Computed values

compound & symmetry & case & method & remark & result \\
\hline
TaN & Fm-3m, #225 & free-standing 1.76 nm thick (100) film, 8-monolayer film, J ∥ [001], 300 K & PBEsol + non-self-consistent spin-orbit coupling on rescaled r²SCAN geometries & not checked against measurements & ballistic conductance per unit width at E − E_F = -0.2 eV 22.0 G₀/nm; ballistic conductance per unit width at E − E_F = -0.1 eV 22.2 G₀/nm; ballistic conductance per unit width at E − E_F = +0.1 eV 22.8 G₀/nm; ballistic conductance per unit width at E − E_F = +0.2 eV 22.3 G₀/nm \\
[WO₂(C₂HO₄)(C₂O₄)(OH)]2- (solvent: water) & - & distorted octahedral, singlet, ligand bound by 3 carboxyl O, protonated at carboxyl O; ligand, in any protonation state: oxalate & ωB97M-V/SMD//B3LYP-D4 with no outer waters & - & ε_HOMO -10.092 eV; E(LUMO) (may correspond to a diffuse state) 0.516 eV; ΔE_solv (continuum model) -709.2 kJ mol⁻¹; magnitude of the dipole moment with the center of mass as origin 9.85 D \\
CuAu-type InGaAs₂ & - & Be substituting for Ga (BeGa), ordered alloy, lowest-energy configuration for each charge state & r2SCAN & not checked against measurements & trace of the relaxation volume tensor for q = -1, E_F at the VBM -14.1 Å3; relaxation volume in charge state -1 with the Fermi level at the conduction band minimum -29.5 Å3; formation energy shift per percent of tensile biaxial (001) strain, q = -1, at E_F = E_V 92 meV/%; dE_f/dε under uniaxial stress ∥ [100] (tetragonal setting, tensile ε > 0, charge state -1, E_F = E_VBM) 45 meV/% \\
reaction N2H4* → 2 NH2* on Rh(211) precovered with 1.7 hfac per nm² & - & 1.78 nm² cell, hfac: hexafluoroacetylacetonate & r²SCAN+rVV10//rev-vdW-DF2 & the same calculation in rev-vdW-DF2 missed its lab check on clean surfaces' barriers; the layer rearranges into a higher form than its reference, and a lower one may exist; the layer has a lower arrangement that the search missed; the search may have missed a lower arrangement of the layer; the slab's lower magnetic state isn't used & barrier height from the adsorbed reactant to the transition state 0.74 eV \\
IrSi & Pnma, #62 & Ta diffusion by exchange with a vacancy, at an Ir lattice site with a paired Ir vacancy, cell axes ordered b < a < c, rich limits bounded by the pure elements or by spontaneously forming vacancies, no competing compounds included & r2SCAN & this method missed its lab check; an upper bound; diffusion in real samples may be far faster & Ir-rich activation energy for diffusion via equilibrium vacancies 4.97 eV; Si-rich activation energy for diffusion via equilibrium vacancies 3.50 eV \\
alpha-Al₂O₃ & R-3c, #167 & C-C pair (CAl–CAl), charge +3, spin 1/2, about C1 symmetry, nucleus: C with 3 O at 1.27 to 1.31 Å, part of the defect, 4.17 Å from the atom with the most spin & HSE06 & - & isotropic ¹³C hyperfine coupling constant -0.04 MHz; ¹³C anisotropic hyperfine parameter b (A∥ = a + 2b) 0.23 MHz; net unpaired spin inside the atomic Voronoi polyhedron 0.000 electrons \\
reactant complex of the gas-phase protolysis Ir(acac)(cod) + H2O2 → Ir(OOH)(cod) + Hacac & - & singlet; Hacac: acetylacetone (enol), acac: acetylacetonate, cod: 1,5-cyclooctadiene & r²SCAN-D4//ωB97X-D3(BJ) & not checked against measurements & relative enthalpy ΔH at 298 K (isolated reactants taken as zero) -33.4 kJ mol⁻¹ \\
AlH(CH₃)_ad on the Al₃Sc(111) facet terminated by both Al and Sc and already bearing Cl adatoms at an areal density of 8.6 nm⁻² & - & surface cell area 1.16 nm² & r²SCAN+rVV10//rev-vdW-DF2 & the same calculation in rev-vdW-DF2 missed its lab check on clean surfaces; an adsorbed state may be short-lived; it binds differently on the clean surface & coverage-induced change in adsorption energy from the clean surface (positive if weaker) 0.30 eV \\
CdI₂-type ZnBr₂ layer stacked antiparallel on SnS₂ in the AbC AcB configuration & - & stacking order: bottom → top, anions: uppercase, in-plane lattices: strained to match & optB86b-vdW & not checked against measurements; sensitive to the choice of valence shells & interlayer distance between facing atomic planes 3.126 Å \\
heavily carbon-doped AlN (P63mc, 2.78% of the aluminum replaced, 1.3×10²¹ dopant atoms/cm³) & - & neutral dopants in periodic images, cell of undoped host at r2SCAN, C_s, no SOC & TASK on r²SCAN geometries & not checked against measurements & total moment μ_tot per dopant 1 Bohr magnetons; magnetisation projected onto the C atom 0.49 Bohr magnetons; magnetic moment on the atoms neighboring C -0.01 Bohr magnetons \\
β-Si₃N₄(0001) with 6.0 NH₂/nm² and 6.0 NH/nm² & - & band of the antisymmetric Si-N stretch of NH2 bonded to two Si (one mode per cell) at the reacting site before the step N-MoF5* + N2H4 → N-MoF4(NHNH2)* + HF (earlier: MoF6 binds at N-H and loses F as HF; one surface proton had also moved), cell area 1.5 nm² & r²SCAN+rVV10 & - & average interatomic distance in the bonds that stretch 1.825 Å; bond-projected interatomic force constant in Cartesian coordinates 9.7 eV/Å² \\
bare GaN(10-10) & - & reaction InMe3 → InMe2* + Me* (dissociative adsorption), 0.99 nm² supercell & r²SCAN+rVV10 & this method missed its lab check on barriers; a lower path may exist; no saddle was found; the barrier from the intact adsorbed state is unknown & barrier height relative to the starting point of the path 0.00 eV \\
gaseous XeF4 & - & name: xenon tetrafluoride & binary-encounter-Bethe (BEB) theory on Hartree-Fock orbitals with an ωB97M-V threshold & this method missed its lab check & maximum total electron-impact ionization cross section 7.36 Å² \\
silicon native-oxide cluster Si(OSiH₃)₂(SiH₃)-H: hydrolytic Si-H cleavage by water assisted by NH₃ in aqueous solution & - & 3 additional explicit water molecules, 1 M etchant, associative mechanism & LC-ωPBE-D3(BJ)/SMD//B3LYP-D4 & this method missed its lab check & ΔG_RC relative to isolated reactants (T = 25 °C) 35.9 kJ mol⁻¹; ΔG at 25 °C from the separated reactants to the first transition state (Si–O bond formation with hydrogen transfer) 44.2 kJ mol⁻¹; free energy of the adduct intermediate relative to the isolated reactants at 25 °C 29.1 kJ mol⁻¹; free energy of the Si–H cleavage/H-transfer transition state TS2 at 25 °C relative to the reactants at infinite separation 63.1 kJ mol⁻¹; Gibbs free energy change from the separated reactants to the product complex at 25 °C -78.2 kJ mol⁻¹ \\
Pd₂Si & P-62m, #189 & C in an interstitial position (Cᵢ), lowest-energy site, C coordinated by 2 Si and 3 Pd, C referenced to diamond & r²SCAN+rVV10 on rescaled r²SCAN geometries & not checked against measurements & solution energy E_sol excluding zero-point energy 2.52 eV \\
ZrN & Fm-3m & free-standing 1.78 nm thick (110) film, 11 atomic layers & RPBE on rescaled r²SCAN geometries & - & electronic density of states at the Fermi energy, N(E_F) 0.445 states/(eV atom) \\
monoclinic HfO₂ & - & S-vacancy pair (SO–VO), charge -2, on the O site with 3 Hf at 2.04 to 2.14 Å, atom: O with 4 Hf at 2.02 to 2.37 Å and 1 S at 2.54 Å, 2.5 Å from the defect & r2SCAN & - & ground-state Bader charge of O -1.33 e; shift in the QTAIM atomic charge of O from its value in the defect-free crystal 0.02 e \\
amorphous In-Zn oxide (In:Zn = 1:5) & - & O atom (bonded to 4 Zn; 2.97 Å from the defect) at an O vacancy holding one H (charge -1; as H on metal; the missing O was bonded to 1 In and 3 Zn; nearest metals Zn at 1.8 Å, Zn at 2.0 Å, Zn at 2.2 Å, In at 2.7 Å and Zn at 3.0 Å) & r2SCAN & not checked against measurements; a learned potential made the glass; it may ionize in a larger cell; metals trap two of the electrons, and in HSE06 such forms are almost never as stable as charge +1; includes a lasting rearrangement of the glass; without the cell's charged background, about 0.2 eV higher per unit of positive charge; with the core hole its sign may differ & initial-state oxygen 1s core-electron binding energy minus its mean value in the film without defects 0.62 eV; initial-state O 1s core-level shift (CLS) from the same atom's binding energy in the pristine structure 0.07 eV \\
amorphous phase of GeSe & - & reaction Ge-Se + H2O → Ge-OH + H-Se of one molecule with one Ge-Se bond, at one 2.37 Å bond picked as typical, with the attacked Ge bonded to 2 Se and 2 Ge, and the leaving Se to 2 Ge at an angle of 107° to the bond, with the molecule beside it, before it reacts & r²SCAN+rVV10 & a learned potential made the glass; other bonds change too & q_Bader(attacked Ge) 0.51 e; Bader effective charge of the departing Se atom -0.63 e; Bader charge on the O atom of the molecule -1.30 e; net atomic charge of the transferred H from Bader analysis 0.59 e \\
single indium atom adsorbed on a suspended GaSe monolayer & - & - & HSE06 & not checked against measurements & formation energy for q = 0 with μ_In = E(bulk In) 1.75 eV \\
hydroxylated MgO(111), with 13.1 bridging OH per nm², after adsorbing 2.2 HCl per nm² & - & reaction HCl(g) → HCl(surface, split or whole), 0.92 nm² cell & rev-vdW-DF2//r²SCAN+rVV10 & not checked against measurements & mean reaction energy between zero coverage and this coverage -0.86 eV; mean energy change of the reaction on going from 1.1 nm⁻² to this coverage -0.69 eV \\
In–N bond cleavage in In(OH)F(H₂O)-NHIn(OH)₂(H₂O) (a cluster model of InN) by HF in aqueous solution & - & 3 additional explicit H₂O, etchant at 1 mol L⁻¹, path starting with binding of the new group at the metal center & ωB97M-V/C-PCM//B3LYP-D4 & this method missed its lab check; the metal has fewer neighbors than in many solids, so may react far more easily than its film; the metal may hold too few waters; ωB97M-V's barriers on metals are below measured ones; forms with a further bridge, which can be much lower, were left out & Gibbs free energy of activation ΔG‡ at 25 °C for the greatest climb from the reactants or any previously reached minimum 71.7 kJ mol⁻¹; log10 of the per-bond transition state theory rate in s⁻¹ at 25 °C in 1 M etchant 0.2 \\
h-BN & P6₃/mmc, #194 & Be-vacancy pair (BeB–VN), at the measured lattice, charge 0, atom: N with 2 B at 1.40 to 1.42 Å and 1 Be at 1.56 Å, 1.6 Å from the defect & PBEsol ΔSCF on r²SCAN geometries & such values missed their lab check & N 1s core-level shift relative to the perfect crystal -1.32 eV \\
Ge(111) whose top-layer Ge atoms each carry one H & - & etch step (*Ge)3Ge(CH3) + HF(g) → (*Ge)2GeF(CH3) + *GeH (HF breaking the Ge-Ge back bond), 1.25 nm² surface cell & HSE06-D3(BJ)//r²SCAN+rVV10 & not checked against measurements & E_ads before reaction (negative = bound) -0.16 eV; product energy with respect to the separated reactants 0.75 eV \\
F on O's site in amorphous In-Ga-Zn oxide (In:Ga:Zn = 10:1:1) & - & mean over 3 sites with 3 In around the replaced O & HSE06 & a learned potential made the glass; not checked against measurements; the sites that gave a value needn't be typical; some of the neutral vacancies are shallow in r2SCAN, and may ionise in a larger cell & Fermi level, counted upwards from the conduction band minimum, at which the ion takes two electrons and parts into a neutral O vacancy and a distant ion (charge +1) 0.82 eV \\
AlSb (F-43m) at a substitutional Si doping level of 5.4×10²⁰ cm⁻³ (Al-site dopant fraction x = 3.12%) & - & regular array of uncharged dopant atoms, r2SCAN+rVV10-optimized cell of the undoped host, spin-orbit effects omitted & HSE06 on r²SCAN geometries & not checked against measurements & total moment μ_tot per dopant 0.99 Bohr magnetons; magnetisation projected onto the Si atom 0.12 Bohr magnetons; magnetic moment on the atoms neighboring Si 0.24 Bohr magnetons \\
TiAl3 & I4/mmm & Ir migration by the vacancy mechanism, starting from Ir on Al's site and a vacancy of Al, whose lowest pair has Ir moved to Ti's site, rich limits set by the pure elements or spontaneous vacancies, ignoring other compounds & PBEsol on r²SCAN geometries & the same calculation in r2SCAN missed its lab check; diffusion in real samples may be far faster & Ti-rich activation energy for diffusion via equilibrium vacancies 3.01 eV; Al-rich activation energy for diffusion via equilibrium vacancies 3.55 eV \\
SiO₂ on fully strained Si₀.₇₅Ge₀.₂₅(001) (a_∥ = a_Si) & - & Si dangling bond (backed by two Si and one Ge, a model of the Pb1 centre) near the interface, 1.0 Å into the Si0.75Ge0.25 from interface 1, total charge 0, reaction: Si-H + HCl → Si-Cl + H2 & HSE06 & one path at one site in one model; not checked against measurements & forward reaction barrier 1.18 eV; reverse barrier 0.92 eV; total-energy change from initial to final state 0.26 eV \\
interphase-boundary diffusion of Al along coincidence-matched Mo(110)/Ti-terminated TiN(111) & - & 14:13 coincidence cell, rotation angle 0.8°, TiN strained by 0.2% and -2.7% & RPBE & the same calculation in r2SCAN missed its lab check; an idealized interface & energy of Al in the substitutional position above its ground-state configuration there 0.00 eV; energy of the Al_Mo–V_Mo pair relative to the most stable Al state there 2.39 eV; ΔE_int for Al (interstitial or interstitialcy, relative to the most stable Al state there) 3.96 eV \\
AlH2Cp adsorbed on Al-terminated D023-ZrAl3(110) & - & - & detailed balance with unit sticking on RPBE//rev-vdW-DF2 & the same calculation in rev-vdW-DF2 missed its lab check on binding energies & desorption rate constant at 200 °C, log10(k/s⁻¹) 2.1; desorption rate constant at 300 °C, log10(k/s⁻¹) 4.9; desorption rate constant at 400 °C, log10(k/s⁻¹) 6.8 \\
Mn(CO)₃⁺ + Cl + 2e⁻ channel in electron ionization of gaseous MnCl(CO)₃ & - & - & CCSD(T)//ωB97X-D3(BJ) & not checked against measurements; some of this molecule's thresholds have a large triples correction & thermochemical threshold at 0 K 11.12 eV \\
Mo & Im-3m & ordered alloy with Zn on 1 of 16 Mo sites, neutral Mo15Zn cell of symmetry Pm-3m, in tension along [100], other stresses relaxed & r2SCAN & - & ΔV/V_0 at 1% tensile strain 0.4 %; ΔV/V_0 at 2.5% tensile strain 1.1 %; ΔV/V_0 at 5% tensile strain 2.1 %; ΔV/V_0 at 7.5% tensile strain 3.1 %; ΔV/V_0 at 10% tensile strain 4.0 %; ΔV/V_0 at 12.5% tensile strain 4.5 % \\